Simulation summary

SnSi3S4Te4 (P1) by rev-vdW-DF2 → cell volume per atom 30 Å³ per atom
RhBiSe (#198), (001) surface plane, 6.3 Å slab by PBEsol → E$_{surf}$ 0.8 J/m²